First-principles data

r2SCAN+rVV10, harmonic gives HfTe4 in P2_1/m a softest optical mode frequency at the Γ point (r2SCAN, negative for an unstable mode) of 31 cm⁻¹, a max. phonon frequency at q = 0 (r2SCAN, without NAC) of 213 cm⁻¹, a DFT (r2SCAN) frequency of the lowest-lying period-doubling lattice mode (imaginary taken as negative) of -14 cm⁻¹, a largest imaginary phonon frequency (r2SCAN, given as negative, 0 if none) of -14 cm⁻¹ and a highest phonon frequency calculated with r2SCAN of 215 cm⁻¹.

r2SCAN, harmonic gives Hf2N2Po in Immm a softest optical mode frequency at the Γ point (r2SCAN, negative for an unstable mode) of 19 cm⁻¹, a max. phonon frequency at q = 0 (r2SCAN, without NAC) of 652 cm⁻¹, a DFT (r2SCAN) frequency of the lowest-lying period-doubling lattice mode (imaginary taken as negative) of -30 cm⁻¹, a largest imaginary phonon frequency (r2SCAN, given as negative, 0 if none) of -30 cm⁻¹ and a highest phonon frequency calculated with r2SCAN of 765 cm⁻¹.

r2SCAN, harmonic predicts that Y2Zn4HfO4S5 in P-4m2 has a softest optical mode frequency at the Γ point (r2SCAN, negative for an unstable mode) of 37 cm⁻¹, a max. phonon frequency at q = 0 (r2SCAN, without NAC) of 659 cm⁻¹, a DFT (r2SCAN) frequency of the lowest-lying period-doubling lattice mode (imaginary taken as negative) of -168 cm⁻¹, a largest imaginary phonon frequency (r2SCAN, given as negative, 0 if none) of -168 cm⁻¹ and a highest phonon frequency calculated with r2SCAN of 676 cm⁻¹.

r2SCAN, harmonic gives Sc2Ir3Al9 in C2/c a softest optical mode frequency at the Γ point (r2SCAN, negative for an unstable mode) of 80 cm⁻¹, a max. phonon frequency at q = 0 (r2SCAN, without NAC) of 426 cm⁻¹, a DFT (r2SCAN) frequency of the lowest-lying period-doubling lattice mode (imaginary taken as negative) of 57 cm⁻¹, a largest imaginary phonon frequency (r2SCAN, given as negative, 0 if none) of 0 cm⁻¹, a highest phonon frequency calculated with r2SCAN of 433 cm⁻¹ and a phonon DOS centroid (r2SCAN) of 246 cm⁻¹.

r2SCAN, harmonic predicts that Ca2HfTiO6 in P2_1/c has a softest optical mode frequency at the Γ point (r2SCAN, negative for an unstable mode) of 95 cm⁻¹, a max. phonon frequency at q = 0 (r2SCAN, without NAC) of 802 cm⁻¹, a DFT (r2SCAN) frequency of the lowest-lying period-doubling lattice mode (imaginary taken as negative) of 74 cm⁻¹, a largest imaginary phonon frequency (r2SCAN, given as negative, 0 if none) of 0 cm⁻¹, a highest phonon frequency calculated with r2SCAN of 802 cm⁻¹ and a phonon DOS centroid (r2SCAN) of 335 cm⁻¹.